Computed values

Q: What does HSE06, on the structure from r²SCAN+U give for Na3CaFe2(PO4)3 in C2/c?
A: The ε∞ is 2.74.

Task: estimate the HSE06, on the structure from r²SCAN+U result for iron(III) vanadate-II.
Answer: ε∞ 4.74

Task: estimate the r²SCAN result for NaVO3 (sodium trioxovanadate(V)) in R3c.
Answer: ε∞ 5.10, min. optical phonon freq. (Γ point) 98 cm-1, frequency of the highest optical mode at the Γ point (LO–TO splitting included) 935 cm-1 and mean polar phonon frequency 193 cm-1

Task: estimate the HSE06+D3 result for ordered Cd0.5Zn0.5Te in I-42d.
Answer: ε∞ 7.19, min. optical phonon freq. (Γ point) 40 cm-1 and frequency of the highest optical mode at the Γ point (LO–TO splitting included) 208 cm-1